Simulation summary

We ran DD-r2SCAN on the boron interstitial in monoclinic HfO2 (M_tot = 0 μ_B at q = -1, M_tot = 1 μ_B at q = -2) (remark: a lower electronic state was found; one charge is never the lowest (negative U); such values missed their lab check) and found that its E_rel (q = -1, from the q = -2 geometry) is 1.59 eV, its electron–phonon coupling strength (Huang–Rhys factor) in charge state -1, from the geometry of charge state -2 is 46, its effective vibrational quantum ħΩ at charge -1 along the generalized coordinate Q between charge states -1 and -2 is 31 meV and its effective vibrational quantum ħΩ at charge -2 along the generalized coordinate Q between charge states -1 and -2 is 34 meV. We ran r2SCAN on a defect pair of a nitrogen vacancy and a silicon vacancy in beta-Si3N4 (on N bonded to 3 Si at 1.73 Å on average, magnetization 1 μB per cell at charge 0 and 0 μB per cell at charge -1, not the lowest-energy form at charge -1) (remark: such values missed their lab check) and found that its E_rel (q = 0, from the q = -1 geometry) is 0.55 eV, its electron–phonon coupling strength (Huang–Rhys factor) in charge state 0, from the geometry of charge state -1 is 9.0, its effective vibrational quantum ħΩ at charge 0 along the generalized coordinate Q between charge states 0 and -1 is 46 meV, its E_rel (q = -1, from the q = 0 geometry) is 0.70 eV, its electron–phonon coupling strength (Huang–Rhys factor) in charge state -1, from the geometry of charge state 0 is 11 and its effective vibrational quantum ħΩ at charge -1 along the generalized coordinate Q between charge states 0 and -1 is 54 meV.